Simulation summary

Cd2Sr2SbAsF2 (space group P4mm, tetragonal) / an estimate of the branch point (r2SCAN+rVV10) / branch-point energy relative to the valence band maximum -0.37 eV
In3CdGeN5 (space group C2221, orthorhombic) / an estimate of the branch point (r2SCAN) / branch-point energy relative to the valence band maximum 1.36 eV
Ga4PbO8 (space group C2/m, monoclinic) / an estimate of the branch point (r2SCAN+rVV10) / branch-point energy relative to the valence band maximum 2.90 eV
Tl2Ge2O7 (space group P21/c, monoclinic) / an estimate of the branch point (r2SCAN) / branch-point energy relative to the valence band maximum 2.71 eV
In5Zn2Mg3N5S5 (space group Pmc21, orthorhombic) / an estimate of the branch point (r2SCAN) / branch-point energy relative to the valence band maximum 1.58 eV
PbHg4CdZn3Sn3O16 (space group P2) / an estimate of the branch point (r2SCAN) / branch-point energy relative to the valence band maximum 2.11 eV